Calculated properties

ZrPd6Au intermetallic (P4/mmm, No. 123)
functional: DFT-PBEsol
net spin moment: 0.00 μB per atom

Ag2HgSnTeS3 (Cm)
functional: r2SCAN+rVV10
net spin moment: 0.00 μB per atom

ZnMnTeO6 (P312, No. 149)
functional: r2SCAN+U+rVV10
net spin moment: 0.00 μB per atom

YRu2SiC (Cmcm, No. 63)
functional: r2SCAN+rVV10
net spin moment: 0.00 μB per atom

ditungsten boride (W2B) (I4/mcm, No. 140)
functional: DFT-r2SCAN
net spin moment: 0.00 μB per atom

Au3InBi2 intermetallic (R-3m, No. 166)
functional: r2SCAN+rVV10
net spin moment: 0.00 μB per atom

barium copper scandium oxide (Ba7Cu16ScO16) (I-42m, No. 121)
functional: r2SCANh
net spin moment: 0.00 μB per atom

PrPd2In intermetallic (P6_3/mmc, No. 194)
functional: DFT-r2SCAN
remark: 4f moments left out
net spin moment: 0.00 μB per atom

Li2Ba2Zn15 intermetallic (R-3m, No. 166)
functional: r2SCAN+rVV10
net spin moment: 0.00 μB per atom

antifluorite Na2S (Fm-3m)
functional: r2SCAN+rVV10
net spin moment: 0.00 μB per atom

CaSnO3 (Pnma)
functional: r2SCAN+rVV10
net spin moment: 0.00 μB per atom

KAuCd3 intermetallic (I4mm, No. 107)
functional: DFT-r2SCAN
net spin moment: 0.00 μB per atom

silver zinc fluoride (Ag26ZnF27) (Fm-3m, No. 225)
functional: DFT-r2SCAN
net spin moment: 0.00 μB per atom

Ta7Nb8C16Po (P-1)
functional: DFT-r2SCAN
net spin moment: 0.00 μB per atom

α-lanthanum dicarbide
functional: DFT-r2SCAN
net spin moment: 0.00 μB per atom

Sr2AgCd intermetallic (Amm2, No. 38)
functional: r2SCAN+rVV10
net spin moment: 0.00 μB per atom

dysprosium cobalt silicide (DyCoSi2) (Cmcm, No. 63)
functional: DFT-r2SCAN
remark: 4f moments left out
net spin moment: 0.00 μB per atom

potassium metaantimonate (KSbO3) (R-3, No. 148)
functional: DFT-r2SCAN
net spin moment: 0.00 μB per atom

potassium strontium cadmium antimonide (K2SrCdSb2) (Pmc2_1, No. 26)
functional: r2SCAN+rVV10
net spin moment: 0.00 μB per atom

TiSn3O8 (Immm)
functional: HSE06+D3
net spin moment: 0.00 μB per atom

ordered Mg0.2Zn0.8O (P3m1, No. 156)
functional: r2SCAN+rVV10
net spin moment: 0.00 μB per atom

Nb2Te2Se (C2/m, No. 12)
functional: r2SCAN+rVV10
net spin moment: 0.00 μB per atom

yttrium nickel gallium germanide (Y2Ni4GaGe3) (P4mm, No. 99)
functional: r2SCAN+rVV10
net spin moment: 0.00 μB per atom

Zr6N (P-31m)
functional: DFT-r2SCAN
net spin moment: 0.00 μB per atom